First-principles data

Compound, System, Functional, Remark, Result
Mo→Al substitution (Mo in place of Al) at the Σ3 (112)[11̄0] symmetric tilt GB in CsCl-structure IrAl, one solute atom per 0.88 nm², PBEsol, not checked against measurements, "effect of solute on work of separation, per solute atom, Rice-Wang (positive = cohesion-enhancing, negative = embrittling), ground-state solute site on either fracture surface -0.93 eV"
P-for-W substitution at the CSL interface of tetragonal WSi₂(110) and WC-type TaN(0001) (Ta-terminated), "one solute atom per 0.71 nm², matched at 4:9 surface cells, rotated by 0.2°, TaN strained by 3.1% and 2.3%", PBEsol, "the same calculation in r2SCAN missed its lab check; an idealized interface, with no sites tried inside the TaN; the conductor would break within itself first", "Rice-Wang ΔW_sep per solute, solute retained on the cleaved TaN surface (< 0 embrittling) -3.06 eV"
Cu segregated to the coincidence interface between Mo(110) and N-terminated wurtzite AlN(0001̄), "one solute atom per 0.84 nm², matched at 6:5 surface cells, rotated by 19.5°, AlN strained by 1.4% and -0.6%", PBEsol, "the same calculation in r2SCAN missed its lab check; an idealized interface, with no sites tried inside the AlN; includes a transfer of charge that parted faces wouldn't have", "Rice-Wang ΔW_sep per solute, solute retained on the cleaved AlN surface (< 0 embrittling) -0.79 eV"
Cl at the coincidence interface of Ru(0001) with Ta-terminated WC-type TaN(0001), "one solute atom per 1.01 nm², matched at 16:13 surface cells, rotated by 13.9°, TaN strained by 2.2% and 2.2%", PBEsol, "the same calculation in r2SCAN missed its lab check; an idealized interface, with no sites tried inside the TaN; the conductor would break within itself first", "Δ(2γ_int) per solute atom in the Rice-Wang model, solute on the Ru fracture surface (negative = embrittling) -4.75 eV"
Sn in hcp Ru at the symmetric tilt grain boundary with boundary plane (101̄3) and rotation axis [12̄10], one solute atom per 0.67 nm², RPBE, only its sign in r2SCAN was checked against measurements, "effect of solute on work of separation, per solute atom, Rice-Wang (positive = cohesion-enhancing, negative = embrittling), ground-state solute site on either fracture surface -1.94 eV"
Al substituting for Ti at the Σ5 (210)[001] symmetric tilt boundary in rocksalt TiN, one solute atom per 0.80 nm², PBEsol, not checked against measurements, "effect of solute on work of separation, per solute atom, Rice-Wang (positive = cohesion-enhancing, negative = embrittling), ground-state solute site on either fracture surface 0.01 eV"
Co in place of Ni at the Σ = 9 (221) symmetric tilt grain boundary (tilt axis [11̄0]) in CsCl-type NiAl, one solute atom per 0.74 nm², RPBE, not checked against measurements; the cut leaves faces that lie above the crystal's plain ones, "ΔW_sep per solute atom (Rice-Wang), as-cleaved solute site, negative for embrittlement 0.36 eV"
Si-site B substitution at the coincidence interface joining tetragonal MoSi₂(110) to N-terminated wurtzite AlN(0001̄), "one solute atom per 0.71 nm², matched at 4:9 surface cells, rotated by 0.1°, AlN strained by -2.8% and -3.1%", PBEsol, "the same calculation in r2SCAN missed its lab check; an idealized interface, with no sites tried inside the AlN; the fracture surfaces are metastable; the conductor would break within itself first", "Rice-Wang ΔW_sep per solute, solute retained on the cleaved MoSi₂ surface (< 0 embrittling) -0.83 eV"
H segregated to the coincidence interface between Cu(111) and N-terminated wurtzite AlN(0001̄), "one solute atom per 0.72 nm², matched at 13:9 surface cells, rotated by 13.9°, AlN strained by -2.2% and -2.2%", RPBE, "the same calculation in r2SCAN missed its lab check; an idealized interface, with no sites tried inside the AlN; the cell's two interfaces act on each other across the thin layer; the fracture surfaces are metastable; the conductor would break within itself first; includes a transfer of charge that parted faces wouldn't have", "Rice-Wang ΔW_sep per solute, solute retained on the cleaved AlN surface (< 0 embrittling) -1.71 eV"
Pnma NiSi(010) ∥ bilayer graphene coincidence interface with Al on an Si site, "one solute atom per 1.13 nm², matched at 4:21 surface cells, rotated by 12.6°, graphene strained by 2.4% and 1%", rev-vdW-DF2, "the same calculation in r2SCAN missed its lab check; an idealized interface, with no sites tried inside the graphene", "Rice-Wang ΔW_sep per solute, solute retained on the cleaved NiSi surface (< 0 embrittling) -0.01 eV"